BaCuGe3 [I4mm] by TM -> density of states N(E) averaged over approximately E$_F$ ± 0.2 eV 0.218 states/eV per atom
tetragonal Y$_2$SiS [I4$_1$/amd], (110) face, thickness t = 9.9 Å by r2SCAN+SOC -> density of states N(E) averaged over approximately E$_F$ ± 0.2 eV 0.422 states/eV per atom
orthorhombic Ru$_3$Co$_2$Cu [Amm2], (010) face, thickness t = 7.9 Å by DFT-PBEsol -> density of states N(E) averaged over approximately E$_F$ ± 0.2 eV 1.340 states/eV per atom, spin polarisation in the vicinity of the Fermi level 0.45 %, highest spin magnetic moment among all atomic sites 1.673 μB
orthorhombic In$_5$N$_2$PAs$_2$ [Imm2] by hybrid DFT (HSE06) -> density of states N(E) averaged over approximately E$_F$ ± 0.2 eV 0.017 states/eV per atom
tetragonal NbNiAl$_2$ [I$\bar{4}$m2] by DFT-PBEsol -> density of states N(E) averaged over approximately E$_F$ ± 0.2 eV 0.855 states/eV per atom, average band velocity magnitude at E$_F$ 2.905 10⁵ m/s
BaAu$_4$As$_2$, (100) film, slab thickness of about 12 Å, surface indexed in the ordered cell by hybrid DFT (HSE06) -> density of states N(E) averaged over approximately E$_F$ ± 0.2 eV 0.210 states/eV per atom
WAgCu, (100) film, approximately 11 Å thick, with Au on the outermost Ag sites by hybrid DFT (HSE06) -> density of states N(E) averaged over approximately E$_F$ ± 0.2 eV 0.430 states/eV per atom
rhombohedral NbMo$_6$ [R$\bar{3}$m] by TASK -> density of states N(E) averaged over approximately E$_F$ ± 0.2 eV 0.468 states/eV per atom